| Formula | Space group | Case | Functional | Remark | Defect formation enthalpy ΔHf [eV] |
|---|---|---|---|---|---|
| Y3Pt2Ga9 | Immm, #71 | neutral yttrium vacancy, under Y-rich conditions, 4i site with fractional coordinates 0, 0, 0.32 | r2SCAN meta-GGA | - | 3.21 |
| Ho2ReC2 | Pnma, #62 | neutral holmium vacancy, Wyckoff position 4c at (0.03, 0.25, 0.22), Ho-rich limit | r2SCAN meta-GGA | - | 4.61 |
| PbTe2 | Pa-3, #205 | neutral tellurium vacancy, in the tellurium-rich limit | r²SCAN+rVV10 | - | 0.73 |
| Sc2FeSi2 | C2/m, #12 | neutral scandium vacancy, under Sc-rich conditions, 4i site with fractional coordinates 0.19, 0, 0.11 | r2SCAN meta-GGA | - | 3.39 |
| pyrochlore-type scandium disilicate | - | neutral scandium vacancy, in the scandium-rich limit | r2SCAN meta-GGA | - | 13.18 |
| Sr3AlAs3 | Cmce, #64 | neutral arsenic vacancy, Wyckoff position 8f (0, 0.21, 0.4), in the As-rich limit | r²SCAN+rVV10 | - | 3.65 |
| Y3Ag3Ga8 | Immm, #71 | neutral yttrium vacancy, under Y-rich conditions, 4i site with fractional coordinates 0, 0, 0.3 | r2SCAN meta-GGA | - | 2.49 |
| NiPdSi2 | P21/m | neutral Pd vacancy, Pd-rich | r2SCAN meta-GGA | - | 2.33 |
| sodium hexachloroniobate | P2_1/c, #14 | neutral niobium vacancy, in the niobium-rich limit | r²SCAN+rVV10 | - | 10.20 |
| La2Mo2O7 | Pnnm, #58 | neutral oxygen vacancy, Wyckoff 2a, (x, y, z) = (0, 0, 0), O-rich chemical potentials | r²SCAN+U | - | 3.96 |
| GST124 | R3m, #160 | neutral germanium vacancy, in the germanium-rich limit | r²SCAN+rVV10 | - | 0.48 |
| Ca3Rh2Ga3 | Pnma | neutral Ca vacancy, site 4c at 0.2 0.25 0.12, Ca-rich | r2SCAN meta-GGA | - | 2.01 |
| Ti3Zn3N | Fd-3m, #227 | neutral zinc vacancy, Wyckoff position 16c at (0, 0, 0), Zn-rich limit | r2SCAN meta-GGA | - | 1.70 |
| ZrRuSb | F-43m, #216 | neutral ruthenium vacancy, in the ruthenium-rich limit | r2SCAN meta-GGA | - | 0.58 |
| In6WO12 | R-3, #148 | neutral tungsten vacancy, in the tungsten-rich limit | r2SCAN meta-GGA | - | 14.59 |
| Ca6GaN5 | P6_3/mcm, #193 | neutral calcium vacancy, in the calcium-rich limit | r2SCAN meta-GGA | - | 4.72 |
| Ba2MgP2 | Cmc2_1, #36 | neutral magnesium vacancy, in the magnesium-rich limit | r²SCAN+rVV10 | - | 3.00 |
| Ti3O | P-31c, #163 | neutral oxygen vacancy, Wyckoff 2a, (x, y, z) = (0, 0, 0.25), O-rich chemical potentials | r2SCAN meta-GGA | - | 6.04 |
| CsHgGeSe3 | C2/m, #12 | neutral selenium vacancy, under Se-rich conditions, 4i site with fractional coordinates 0.34, 0, 0.14 | r²SCAN+rVV10 | - | 1.23 |
| GeAs2Te4 | R-3m, #166 | neutral germanium vacancy, in the germanium-rich limit | r²SCAN+rVV10 | - | 0.01 |
| magnesium manganite | I4_1/amd, #141 | neutral magnesium vacancy, in the magnesium-rich limit | r²SCAN+U | - | 6.41 |
| wurtzite CdS | P63mc | neutral Cd vacancy, Cd-rich | r²SCAN+rVV10 | - | 4.40 |
| zirconium dodecaboride | Fm-3m, #225 | neutral boron vacancy, in the boron-rich limit | r2SCAN meta-GGA | - | 3.12 |
| Zr5Sn3P | P6_3/mcm, #193 | neutral phosphorus vacancy, in the phosphorus-rich limit | r2SCAN meta-GGA | - | 2.34 |
| LaPd2Ga | Pnma, #62 | neutral palladium vacancy, in the palladium-rich limit | r2SCAN meta-GGA | - | 1.73 |
| Fe5B2P | I4/mcm, #140 | neutral phosphorus vacancy, in the phosphorus-rich limit | r2SCAN meta-GGA | - | 2.11 |
| V5W3O20 | P1, #1 | neutral vanadium vacancy, Wyckoff 1a, (x, y, z) = (0.82, 0.34, 0.8), V-rich chemical potentials | r²SCAN+U | - | 7.75 |
| dicobalt silicide | Pnma, #62 | neutral cobalt vacancy, Wyckoff position 4c at (0.17, 0.25, 0.56), Co-rich limit | r2SCAN meta-GGA | - | 1.16 |
| FeSbO2F2 | C2/c, #15 | neutral oxygen vacancy, in the oxygen-rich limit | r²SCAN+U | - | 3.66 |
| Ba2AgGa3Al4 | P-4m2 | neutral Ga vacancy, site 1b at 0.5 0.5 0, Ga-rich | r2SCAN meta-GGA | ends as Al on Ga's site beside a vacancy of Al | 1.42 |
| CaMg3(CO3)4 | R32 | neutral C vacancy, site 9e at 0.46 0 0.5, C-rich | r2SCAN meta-GGA | - | 7.15 |
| TeSe | P1, #1 | neutral selenium vacancy, Wyckoff 1a, (x, y, z) = (0.5, 0.23, 0.68), Se-rich chemical potentials | r²SCAN+rVV10 | - | 1.10 |